a-SiO2 with an OH site density of 4.1 sites/nm², reaction O-H* + SiH2I2 → O-SiH2I* + HI at a full inhibitor layer of (dimethylamino)trimethylsilane (bound by SiMe3(NMe2) + H* → SiC3H9* + C2H7N; 2.8 per nm²), less one molecule per cell,, 1.45 nm² of surface per supercell by ωB97M-V//r²SCAN+rVV10 (remark: not checked against measurements; one patch of a glass that a learned potential made; the slab has a lower form) => reaction energy before product desorption, relative to the separated reactants -0.55 eV, overall energy change of reaction from isolated reactants to isolated products -0.34 eV
TiN(111), with a full layer of O in the places of the next N, and H on one O in three, (benzene)(1,3-cyclohexadiene)ruthenium adsorbed, 0.93 nm² cell, gas at 10 Pa by transition-state theory on optB88-vdW//r²SCAN+rVV10 (remark: not checked against measurements) => log10 of the equilibrium fractional coverage of the molecular (non-dissociated) precursor state at 250 °C, ignoring its reactions -4.4
a-HfO2 with an OH site density of 6.7 sites/nm², reaction Hf(NMe2)4 → HfC8H24N4(H)* (in which the surface's O-H bond parts, with what it took from the surface in brackets; Hf(NMe2)4 = tetrakis(dimethylamido)hafnium) at a full inhibitor layer of imidazole (bound by imidazole + OH* → C3H3N2* + H2O; 3.3 per nm²), less one molecule per cell,, 1.19 nm² of surface per supercell by rev-vdW-DF2//r²SCAN+rVV10 (remark: not checked against measurements; from a constrained structure, not a true saddle; one patch of a glass that a learned potential made) => apparent barrier (transition state vs. separated reactants) -1.38 eV
bare Ru(0001), reaction Hf(NMe2)4 → C8H23HfN4* + H* (by C-H scission; Hf(NMe2)4 = tetrakis(dimethylamido)hafnium) at a full inhibitor layer of pentanenitrile (bound by BuCN → C5H8N* + ½ H2; 2.5 per nm²), less one molecule per cell,, 1.57 nm² cell by r²SCAN+rVV10 (remark: not checked against measurements; no path to this product was searched) => reaction energy before product desorption, relative to the separated reactants -2.41 eV
bare Cu(111), bis(ethylcyclopentadienyl)ruthenium adsorbed on a full inhibitor layer of isopropanol (bound by iPrOH → C3H7O* + ½ H2; 3.4 per nm²), 1.48 nm² cell, gas at 10 Pa by transition-state theory on optB88-vdW//r²SCAN+rVV10 (remark: not checked against measurements; with estimated vibrations) => log10 of the equilibrium fractional coverage of the molecular (non-dissociated) precursor state at 250 °C, ignoring its reactions -7.6
clean W(110), reaction HfCp(NMe2)3 → C11H22HfN3* + H* (by C-H scission; HfCp(NMe2)3 = (cyclopentadienyl)tris(dimethylamido)hafnium) at a full inhibitor layer of benzenethiol (bound by PhSH → C6H5S* + ½ H2; 2.0 per nm²), less one molecule per cell,, A = 1.48 nm², P = 10 Pa by transition-state theory on rev-vdW-DF2//r²SCAN+rVV10 (remark: not checked against measurements; with estimated vibrations) => log10 of the site-normalized net reaction rate in s⁻¹ at 150 °C, with competing channels neglected 4.1, log10 of the site-normalized net reaction rate in s⁻¹ at 250 °C, with competing channels neglected 4.1, log10 of the site-normalized net reaction rate in s⁻¹ at 350 °C, with competing channels neglected 4.0